Computed values

| Compound | Symmetry | Theory | Result |
|---|---|---|---|
| C₁₆H₁₀CdN₄O₄S₂ | P1̄ | r²SCAN+rVV10 shifted to the HSE06 gap | refractive index at long wavelengths 1.91; electronic permittivity 3.66; refractive index at 589 nm 2.00; birefringence at long wavelengths 0.543; birefringence at 589 nm 0.649; Abbe number 14 |
| RbNaRu₂O₈ | P2/c | r²SCAN | field gradient Vzz (Rb) -4.23 ×10²¹ V/m²; field gradient's asymmetry (Rb) 0.61; quadrupole coupling size (Rb) 13.7 MHz; highest NQR line (Rb) 7.25 MHz; field gradient Vzz (Na) -0.99 ×10²¹ V/m²; field gradient's asymmetry (Na) 0.48 |